DFT results

* HCO* dissociation to CH* + O* on Si-terminated RhSi(011), a MnP-type structure indexed with b < a < c: optB88-vdW//rev-vdW-DF2 (remark: not checked against measurements) reaction energy (each species adsorbed separately) 0.69 eV
* hafnon (HfO4Si), H in an interstitial position, charge -1, atom: O with 1 Si at 1.72 Å and 2 Hf at 2.12 to 2.25 Å, 3.3 Å from the defect: r2SCAN Bader charge of O (ground state) -1.45 e, change in the Bader charge of O (from the perfect crystal) 0.03 e